DFT results

[PBE+D3] wurtzite InN in P6₃mc, No. 186, +2% biaxial strain parallel to (0001): strain energy = 8.405 meV atom⁻¹, mean biaxial stress (tension positive) = 4.136 GPa
[DFT (PBE)] Al₇As₄Sb₃ in R3m, No. 160, under biaxial strain of -4.5% in the (0001) plane, other dimensions fixed: strain energy = 52.67 meV atom⁻¹, mean biaxial stress (tension positive) = -7.788 GPa
[DFT (PBEsol)] Cs₂SnGeBr₆ in P4/m, No. 83, +0.8% biaxial strain parallel to (100): strain energy = 0.510 meV atom⁻¹, mean biaxial stress (tension positive) = 0.309 GPa
[PET-OMAD-S (machine-learned potential)] InGa₂PBi₂ in I4̄m2, No. 119, +3% biaxial strain parallel to (001): strain energy = 8.173 meV atom⁻¹, mean biaxial stress (tension positive) = 1.470 GPa
[r2SCAN meta-GGA] In₃Cu₅O₄ in Cm, No. 8, -3% biaxial strain parallel to (010): strain energy = 8.433 meV atom⁻¹, mean biaxial stress (tension positive) = -2.638 GPa
[optB88-vdW] SnSi₂Ge₃ in Imm2, No. 44, +0.5% strain applied along the [001] axis: strain energy = 0.163 meV atom⁻¹, uniaxial stress σ (positive in tension) = 0.408 GPa
[PBE+D3(BJ)] TaMo₃S₇Te in Cm, No. 8, under biaxial strain of -1.5% in the (100) plane, other dimensions fixed: strain energy = 6.982 meV atom⁻¹, mean biaxial stress (tension positive) = -3.913 GPa
[DFT (PBEsol)] ordered Si₀.₅Ge₀.₅ in P6̄m2, No. 187, -2% strain applied along the [112̄0] axis: strain energy = 4.286 meV atom⁻¹, uniaxial stress σ (positive in tension) = -3.182 GPa